Calculated properties

Crystal & Case & Theory & Remark & Shortest lattice parameter of the pseudocubic cell [Å] & Intermediate pseudocubic lattice parameter [Å] & Largest of the three pseudocubic cell lengths [Å] \\
\hline
ferroelectric orthorhombic (Pca2_1) HfO$_{2}$ with 3.12% uncompensated oxygen vacancies (per O site) & lattice-matched to the (111) plane of the polar phase at 0% biaxial strain, in its own lowest-energy orientation, Hf$_{32}$O$_{62}$ supercell & DFT (LDA) & not checked against measurements & 4.974 & 4.976 & 5.181 \\
vacancy-compensated Sr-doped Hf$_{0.5}$Zr$_{0.5}$O$_{2}$ in the antipolar Pbca structure, 3.12% Sr on cation sites, 1.56% V_O on O sites & polar-phase (111) in-plane lattice, ε$_{∥}$ = +2%, this phase in its lowest-energy epitaxial orientation, single quasirandom Zr$_{16}$Hf$_{15}$SrO$_{63}$ supercell & DFT (r2SCAN) & not checked against measurements & 5.095 & 5.143 & 5.312 \\
Ti-doped tetragonal Hf$_{0.75}$Zr$_{0.25}$O$_{2}$ (P42/nmc) with 6.25% of the cation sites substituted & zero pressure, one Hf$_{23}$Zr$_{7}$Ti$_{2}$O$_{64}$ SQS & DFT (LDA) & not checked against measurements & 5.006 & 5.007 & 5.118 \\
vacancy-compensated Ba-doped Hf$_{0.5}$Zr$_{0.5}$O$_{2}$ in the antipolar Pbca structure, 3.12% Ba on cation sites, 1.56% V_O on O sites & polar-phase (111) in-plane lattice, ε$_{∥}$ = -1%, this phase in its lowest-energy epitaxial orientation, single quasirandom Zr$_{16}$Hf$_{15}$BaO$_{63}$ supercell & DFT (r2SCAN) & not checked against measurements & 5.024 & 5.099 & 5.259 \\
antipolar orthorhombic (Pbca) ZrO2 with Al on 12.5% of the cation sites and compensating vacancies on 3.12% of the O sites, with the dopants clustered on neighbouring sites & stress-free, Zr28Al4O62 cell & DFT (LDA) & not checked against measurements & 4.942 & 4.964 & 5.173 \\
nonpolar orthorhombic Pbcn polymorph of HfO$_{2}$ in which Sc occupies 6.25% of the metal positions and H occupies 3.12% of the anion positions & zero pressure, one Hf$_{30}$Sc$_{2}$O$_{62}$H$_{2}$ SQS & r2SCAN+rVV10 & not checked against measurements & 4.902 & 5.203 & 5.703 \\
polar orthorhombic (Pca21) Hf$_{0.5}$Zr$_{0.5}$O$_{2}$ & polar-phase (101) in-plane lattice, ε$_{∥}$ = -1%, this phase in its lowest-energy epitaxial orientation, single quasirandom Hf$_{16}$Zr$_{16}$O$_{64}$ supercell & DFT (LDA) & not checked against measurements & 4.947 & 5.009 & 5.197 \\
La,H-codoped monoclinic Hf$_{0.5}$Zr$_{0.5}$O$_{2}$ (P21/c) with La on 6.25% of cation sites and H on 3.12% of anion sites & zero pressure, one Hf$_{15}$Zr$_{15}$La$_{2}$O$_{62}$H$_{2}$ SQS & DFT (LDA) & not checked against measurements & 5.096 & 5.190 & 5.237 \\
monoclinic (P21/c) ZrO$_{2}$ with N on 1.56% of the anion sites and Cl on 1.56% of the anion sites & unstrained Zr$_{32}$O$_{62}$NCl supercell & hybrid DFT (HSE06) & not checked against measurements & 5.163 & 5.229 & 5.311 \\
non-polar orthorhombic (Pbcn) HfO2 with Y on 9.38% of the cation sites and V on 9.38% of the cation sites & stress-free, one quasi-random Hf26Y3V3O64 cell & DFT-PBEsol & not checked against measurements & 4.915 & 5.170 & 5.666 \\
Mg-Nb co-doped m-HfO$_{2}$ (P21/c), 3.12 cat% Mg and 6.25 cat% Nb & zero pressure, one Hf$_{29}$Nb$_{2}$MgO$_{64}$ SQS & DFT (LDA) & not checked against measurements & 5.035 & 5.130 & 5.206 \\
antipolar orthorhombic (Pbca) HfO2 with Si on 3.12% of the cation sites and Sn on 3.12% of the cation sites & stress-free, one quasi-random Hf30SiSnO64 cell & DFT (r2SCAN) & not checked against measurements & 4.996 & 5.061 & 5.210 \\
non-polar orthorhombic (Pbcn) HfO2 with Sr on 3.12% of the cation sites and W on 3.12% of the cation sites & stress-free, one quasi-random Hf30SrWO64 cell & r2SCAN+rVV10 & not checked against measurements & 4.927 & 5.200 & 5.688 \\
ZrO$_{2}$ + 3.12 at.% Mg + 3.12 at.% W (cation basis), orthorhombic Pbca, antipolar & zero pressure, one Zr$_{30}$MgWO$_{64}$ SQS & DFT (r2SCAN) & not checked against measurements & 5.036 & 5.091 & 5.257 \\
Sn-doped tetragonal Hf$_{0.5}$Zr$_{0.5}$O$_{2}$ (P42/nmc) with 6.25% of the cation sites substituted & polar-phase (111) in-plane lattice, ε$_{∥}$ = -2%, this phase in its lowest-energy epitaxial orientation, single quasirandom Hf$_{15}$Zr$_{15}$Sn$_{2}$O$_{64}$ supercell & DFT-PBEsol & not checked against measurements; the tetragonal cell is distorted, and is tetragonal only on average & 5.105 & 5.109 & 5.274 \\
vacancy-compensated Mg-doped ZrO$_{2}$ in the antipolar Pbca structure, 6.25% Mg on cation sites, 3.12% V_O on O sites & polar-phase (111) in-plane lattice, ε$_{∥}$ = 0%, this phase in its lowest-energy epitaxial orientation, single quasirandom Zr$_{30}$Mg$_{2}$O$_{62}$ supercell & DFT-PBEsol & not checked against measurements & 5.041 & 5.106 & 5.226 \\
polar orthorhombic (Pca21) ZrO2 with Ce on 12.5% of the cation sites & clamped to the polar phase's (001) plane at -2% biaxial strain, in its own lowest orientation, one quasi-random Zr28Ce4O64 cell & DFT (LDA) & not checked against measurements & 4.967 & 5.138 & 5.273 \\
polar orthorhombic (Pca21) ZrO2 with Lu on 6.25% of the cation sites and compensating vacancies on 1.56% of the O sites & clamped to the polar phase's (001) plane at -2% biaxial strain, in its own lowest orientation, one quasi-random Zr30Lu2O63 cell & r2SCAN+rVV10 & not checked against measurements & 4.970 & 5.169 & 5.298 \\
Sc-doped monoclinic ZrO$_{2}$ (P21/c) with Sc on 12.5% of cation sites and charge-compensating vacancies on 3.12% of O sites & polar-phase (001) in-plane lattice, ε$_{∥}$ = -2%, this phase in its lowest-energy epitaxial orientation, single quasirandom Zr$_{28}$Sc$_{4}$O$_{62}$ supercell & r2SCAN+rVV10 & not checked against measurements & 4.963 & 5.127 & 5.381 \\
polar orthorhombic (Pca21) HfO2 with Er on 6.25% of the cation sites and compensating vacancies on 1.56% of the O sites & clamped to the polar phase's (111) plane at 0% biaxial strain, in its own lowest orientation, one quasi-random Hf30Er2O63 cell & DFT (LDA) & not checked against measurements & 4.992 & 5.031 & 5.188 \\
ZrO$_{2}$:Y (Pca2₁, 12.5% cation-site substitution, 3.12% of O sites vacant for charge balance) & polar-phase (111) in-plane lattice, ε$_{∥}$ = +2%, this phase in its lowest-energy epitaxial orientation, single quasirandom Zr$_{28}$Y$_{4}$O$_{62}$ supercell & r2SCAN+rVV10 & not checked against measurements; the best-oriented polar phase is strongly distorted & 5.148 & 5.182 & 5.317 \\
tetragonal (P42/nmc) HfO2 with Eu on 18.8% of the cation sites and compensating vacancies on 4.69% of the O sites & stress-free, one quasi-random Hf26Eu6O61 cell & hybrid DFT (HSE06) & not checked against measurements; the tetragonal cell is distorted, and is tetragonal only on average; nearer to cubic than to tetragonal & 5.153 & 5.157 & 5.168 \\
antipolar Pbca polymorph of HfO$_{2}$ containing 3.12% aluminum in its cation sublattice and 1.56% hydrogen in its anion sublattice & zero pressure, one Hf$_{31}$AlO$_{63}$H SQS & DFT (r2SCAN) & not checked against measurements & 4.996 & 5.046 & 5.214 \\
P21/c Hf$_{0.25}$Zr$_{0.75}$O$_{2}$ with 3.12% of the cations replaced by Ti & zero pressure, one Zr$_{24}$Hf$_{7}$TiO$_{64}$ SQS & DFT-PBEsol & not checked against measurements & 5.111 & 5.194 & 5.284 \\
ZrO$_{2}$ + 12.5 at.% Sc + 6.25 at.% Mo (cation basis), orthorhombic Pbca, antipolar & zero pressure, one Zr$_{26}$Sc$_{4}$Mo$_{2}$O$_{64}$ SQS & DFT (LDA) & not checked against measurements & 4.966 & 5.012 & 5.190 \\
antipolar orthorhombic (Pbca) ZrO2 & clamped to the polar phase's (011) plane at -2% biaxial strain, in its own lowest orientation & DFT-PBEsol & not checked against measurements & 5.031 & 5.063 & 5.152 \\
charge-compensated Gd-doped HfO$_{2}$, space group Pbcn (No. 60), 6.25% cation-site doping, 1.56% of O sites vacant & polar-phase (001) in-plane lattice, ε$_{∥}$ = -3%, this phase in its lowest-energy epitaxial orientation, single quasirandom Hf$_{30}$Gd$_{2}$O$_{63}$ supercell & DFT (r2SCAN) & not checked against measurements & 4.898 & 5.109 & 5.798 \\
vacancy-compensated Y-doped Hf$_{0.5}$Zr$_{0.5}$O$_{2}$ in the antipolar Pbca structure, 12.5% Y on cation sites, 3.12% V_O on O sites & polar-phase (001) in-plane lattice, ε$_{∥}$ = +2%, this phase in its lowest-energy epitaxial orientation, single quasirandom Hf$_{14}$Zr$_{14}$Y$_{4}$O$_{62}$ supercell & r2SCAN+rVV10 & not checked against measurements & 4.998 & 5.181 & 5.360 \\
nonpolar orthorhombic Pbcn polymorph of ZrO$_{2}$ in which La occupies 6.25% of the metal positions and Cl occupies 3.12% of the anion positions & zero pressure, one Zr$_{30}$La$_{2}$O$_{62}$Cl$_{2}$ SQS & r2SCAN+rVV10 & not checked against measurements & 5.117 & 5.223 & 5.502 \\
HfO$_{2}$:(La,Ta) in the polar Pca2₁ phase, on 6.25% and 6.25% of cation sites respectively & polar-phase (001) in-plane lattice, ε$_{∥}$ = 0%, this phase in its lowest-energy epitaxial orientation, single quasirandom Hf$_{28}$La$_{2}$Ta$_{2}$O$_{64}$ supercell & r2SCAN+rVV10 & not checked against measurements & 5.058 & 5.080 & 5.255 \\
ferroelectric orthorhombic (Pca2_1) ZrO$_{2}$ with 3.12% uncompensated oxygen vacancies (per O site) & lattice-matched to the (001) plane of the polar phase at +2% biaxial strain, in its own lowest-energy orientation, Zr$_{32}$O$_{62}$ supercell & DFT-PBEsol & not checked against measurements & 4.979 & 5.153 & 5.359 \\
non-polar orthorhombic (Pbcn) HfO2 with Ti on 12.5% of the cation sites & clamped to the polar phase's (001) plane at 0% biaxial strain, in its own lowest orientation, one quasi-random Hf28Ti4O64 cell & DFT (LDA) & not checked against measurements & 4.937 & 5.156 & 5.514 \\